Computed values

gas-phase reaction of MoCl4 with Al(N(CH3)2)3 giving Mo(N(CH3)2)Cl3 and Al(N(CH3)2)2Cl by ligand exchange / PBE0-D3(BJ)//ωB97X-D3(BJ) (remark: not checked against measurements) / heat of reaction ΔH at 298 K: -73.2 kJ mol⁻¹
gas-phase reaction AlHF2 → AlF2 + H / PBE0-D3(BJ) (remark: not checked against measurements) / ΔH_rxn at 298 K: 339.2 kJ mol⁻¹ / reaction entropy ΔS at T = 298 K and p = 1 bar: 115 J/(mol K)
the gas-phase reaction Al(CH3)3 + cyclo[NHSiH2NHSiH2] → Al(NHSiH2NHSiH2CH3)(CH3)2, second reactant: a molecular model of a silazane ring of two Si; surface modeled: silicon nitride / r2SCAN-D4//ωB97X-D3(BJ) (remark: not checked against measurements; the new group bends back onto the metal, which a surface may not allow; a structure keeps a stray imaginary mode) / heat of reaction ΔH at 298 K: -169.4 kJ mol⁻¹
the gas-phase reaction H2O2 → H2 + O2 / RPBE//PBE0-D3(BJ) (remark: not checked against measurements) / ΔH_rxn at 298 K: 90.4 kJ mol⁻¹
gas-phase reaction CH3C(CH2)NC(CH3)NC(CH3)CH3 → CH3C(CH2)NCCH3 + CH3C(CH3)N / CCSD(T)//PBE0-D3(BJ) (remark: not checked against measurements) / ΔH_rxn at 298 K: 329.6 kJ mol⁻¹
gas-phase reaction SiCl(CH3)3 + SiH3OSiOSiH3 → Si(CH3)3(SiCl(OSiH3)2), second reactant: a molecular model of a twofold Si, which is a silylene; surface modeled: silica / PW6B95-D3(BJ)//ωB97X-D3(BJ) (remark: not checked against measurements) / heat of reaction ΔH at 298 K: -129.0 kJ mol⁻¹
gas-phase reaction RhH(PF3)4 → Rh(PF3)4 + H / optB88-vdW//PBE0-D3(BJ) (remark: not checked against measurements) / ΔH_rxn at 298 K: 305.0 kJ mol⁻¹
gas-phase reaction Hf(NHEt)(NMe2)3 → Hf(NH2)(NMe2)3 + C2H4 / CCSD(T)//PBE0-D3(BJ) (remark: not checked against measurements) / heat of reaction at 298 K (ΔH, negative if exothermic): 63.3 kJ mol⁻¹
abstraction SiCl(CH3)3(g) + SiH3(g) → Si(CH3)3(g) + SiH3Cl(g) / r2SCAN-D4//ωB97X-D3(BJ) / heat of reaction ΔH at 298 K: 39.1 kJ mol⁻¹
the gas-phase reaction AlBr3 + HF → AlFBr2 + HBr / ωB97M(2)//PBE0-D3(BJ) / heat of reaction at 298 K (ΔH, negative if exothermic): -21.5 kJ mol⁻¹
gas-phase reaction Ru(cymene) + Si(OH)(NH2)3 → RuH(OSi(NH2)3)(cymene), second reactant: a molecular model of a silanol on nitride; surface modeled: silicon nitride; cymene: p-cymene / PBE0-D3(BJ)//ωB97X-D3(BJ) (ωB97X-V for some structures) (remark: not checked against measurements) / heat of reaction ΔH at 298 K: -162.6 kJ mol⁻¹
gas-phase reaction CuI → Cu + I / PBE0-D3(BJ) (remark: not checked against measurements) / ΔH_rxn at 298 K: 266.7 kJ mol⁻¹ / reaction entropy ΔS at T = 298 K and p = 1 bar: 91 J/(mol K)
gas-phase reaction BH2F → BF + H2 / ωB97M-V//PBE0-D3(BJ) (remark: not checked against measurements) / ΔH_rxn at 298 K: 203.4 kJ mol⁻¹
gas-phase reaction Zr(NMe2)3(NEtMe) → ZrH(NMe2)3 + MeN=CHMe / PBE0-D3(BJ) (remark: not checked against measurements) / heat of reaction at 298 K (ΔH, negative if exothermic): 179.7 kJ mol⁻¹ / reaction entropy ΔS_r (298 K, 1 bar): 168 J/(mol K)
the gas-phase protolysis MoF6 + HI → MoF5I + HF / CCSD(T)//ωB97X-D3(BJ) (remark: the same calculation in ωB97M-V missed its lab check on transition metals' reaction enthalpies) / heat of reaction ΔH at 298 K: 27.3 kJ mol⁻¹
gas-phase reaction ZnF2 + H2S → ZnF(SH) + HF / ωB97M-V//PBE0-D3(BJ) (remark: not checked against measurements) / heat of reaction at 298 K (ΔH, negative if exothermic): -33.1 kJ mol⁻¹ / G(products) − G(reactants) at 298 K and 1 bar: -36 kJ mol⁻¹ / G(products) − G(reactants) at 500 K and 1 bar: -38 kJ mol⁻¹ / G(products) − G(reactants) at 700 K and 1 bar: -40 kJ mol⁻¹